ordered Si2.5Ge0.5C2 (Imm2), +1% uniaxial strain along [100] / LAK / density of states within about 0.2 eV of the Fermi level: 0.068 states/eV per atom
ZnZr4In5 (P4/mmm) / LAK / density of states within about 0.2 eV of the Fermi level: 0.520 states/eV per atom
V3NbFe2 (P4/mmm) / LDA / density of states within about 0.2 eV of the Fermi level: 1.364 states/eV per atom / spin polarisation near the Fermi level: 25.81 % / largest spin moment on one atom: 0.625 μB
V5Te4 (I4/m) / GGA-PBEsol / density of states within about 0.2 eV of the Fermi level: 0.679 states/eV per atom / spin polarisation near the Fermi level: -5.62 % / largest spin moment on one atom: 0.107 μB
ordered Zr0.5Ti0.5Se2 (P2/m), -3% biaxial strain in the (001) plane / rVV10 / density of states within about 0.2 eV of the Fermi level: 0.230 states/eV per atom / energy relative to the unstrained cell: 12.07 meV/atom / mean in-plane stress, positive in tension: -2.870 GPa
RhCu6Pt (P-6m2) / rVV10 / density of states within about 0.2 eV of the Fermi level: 0.574 states/eV per atom
1T-NbSe2, +1.2% uniaxial strain along [1-100] / r2SCAN+D3(BJ) / density of states within about 0.2 eV of the Fermi level: 0.609 states/eV per atom / mean Fermi velocity: 4.490 10⁵ m/s / energy relative to the unstrained cell: 1.177 meV/atom / uniaxial stress, positive in tension: 1.427 GPa
TiSnSSe3 (Cm), +2% biaxial strain in the (100) plane, other dimensions held / rev-vdW-DF2 / density of states within about 0.2 eV of the Fermi level: 0.317 states/eV per atom / energy relative to the unstrained cell: 6.467 meV/atom / mean in-plane stress, positive in tension: 2.098 GPa
MgH2 (Fm-3m) / rVV10 / density of states within about 0.2 eV of the Fermi level: 0.067 states/eV per atom / shear modulus (Hill average): 18.64 GPa / Young's modulus (Hill average): 50.70 GPa / elastic constant C11: 150.4 GPa / elastic constant C12: 15.39 GPa / elastic constant C44: 4.69 GPa
TaRe2Se4Te2 (P3m1) / r2SCAN+rVV10 / density of states within about 0.2 eV of the Fermi level: 0.793 states/eV per atom
Hf4N3 (C2/m) / r2SCAN+SOC / density of states within about 0.2 eV of the Fermi level: 0.352 states/eV per atom
Heusler VCo2Sn / HSE / density of states within about 0.2 eV of the Fermi level: 0.297 states/eV per atom / spin polarisation near the Fermi level: 70.88 % / largest spin moment on one atom: 1.399 μB